First-principles data

| compound | space group | case | functional | surface energy per unit area [J m-2] |
|---|---|---|---|---|
| YAgTe2 | #113 | (100) slab, 6.9 Å slab | PET-OMAD-S (machine-learned potential) | 0.38 |